First-principles data

CuAl2 in I4/mcm, C-H pair (interstitial C and interstitial H), θ phase structure, 96-site supercell, 1.13 Å apart, sharing 2 host neighbours, C beside 4 Al, H beside 2 Al / RPBE on rescaled r2SCAN geometries (remark: not checked against measurements) / binding energy (positive if they attract): -0.561 eV
amorphous In-Ga-Zn oxide (In:Ga:Zn = 1:3:6), Zn atom (bonded to 4 O; 2.78 Å from the defect) (the higher in coupling of 2 such) at interstitial H (charge +1; as a hydroxyl; nearest metals Zn at 2.5 Å, In at 2.5 Å, Zn at 2.8 Å, In at 2.8 Å and Zn at 2.8 Å) / r2SCAN (remark: such values missed their lab check; a learned potential made the glass) / quadrupole coupling C_Q of ⁶⁷Zn: 38.5 MHz / field-gradient asymmetry η: 0.15
α-quartz SiO2 in P3221, interstitial Pt, in its lowest form at each charge / r2SCAN (remark: not checked against measurements) / relaxation volume (charge 0): 22.7 Å³ / slope of the formation energy with tensile biaxial strain in the (001) plane (charge 0): -92 meV/% / slope of the formation energy with tensile strain under uniaxial stress along [100] (charge 0, minimum over orientations): -70 meV/% / slope of the formation energy with tensile strain under uniaxial stress along [100] (charge 0, maximum over orientations): -18 meV/%
atomic O adsorbed on fluorinated bixbyite In2O3(111), with 3.4 bridging F per nm², 0.56 adsorbates per nm² / RPBE-D3//r2SCAN+rVV10 (remark: not checked against measurements; a bond of the surface opens) / adsorption energy (negative if bound): -1.85 eV / adsorption energy (against half a free O2 molecule): 1.04 eV
H-terminated Si(111) with one H per top-layer Si atom, etch step (*Si)3SiH + H2O(g) + NH3(g) → (*Si)3Si(OH) + H2(g) + NH3(g) (H2O replacing H, with NH3 as the proton's relay), lateral cell area of 1.15 nm² / r2SCAN+rVV10 (remark: the saddle covers only part of the step) / lower bound on the transition state's imaginary frequency: 361 cm-1
gas-phase reaction Cd(OtBu)2 → Cd(OH)(OtBu) + Me2C=CH2 / ωB97M(2)//PBE0-D3(BJ) (remark: not checked against measurements) / activation enthalpy at 298 K (one step): 249.1 kJ/mol
SiH2I* → SiH2* + I* on the Si-terminated CoSi2(111) surface / RPBE//rev-vdW-DF2 (remark: not checked against measurements) / reaction energy (each species adsorbed separately): -0.27 eV
gas-phase reaction Hf(NiPr2)4 → Hf(NHiPr)(NiPr2)3 + propene / transition-state theory on PBE0-D3(BJ) (remark: not checked against measurements) / log10 of the high-pressure rate constant in s⁻¹ (200 °C): -17.0 / log10 of the high-pressure rate constant in s⁻¹ (300 °C): -11.8 / log10 of the high-pressure rate constant in s⁻¹ (400 °C): -8.1